compound; space group; functional; r2SCAN electronic dielectric constant
AgMgGaSe3; Cm; r2SCAN meta-GGA; 6.31
In3Ga5O12; Ia-3d; r2SCAN meta-GGA; 4.19
Ba2HoGaSe5; Cmc2_1; r2SCAN meta-GGA; 5.79
SrBAsO5; P31; r2SCAN meta-GGA; 2.91
Si37C35; P3m1; r2SCAN meta-GGA; 6.88
Mg5Zn2O7; R-3m; r2SCAN meta-GGA; 3.39
BaSrAg4Si2S8; P222; r2SCAN meta-GGA; 5.79
MgPdTeO6; P312; r2SCAN meta-GGA; 5.07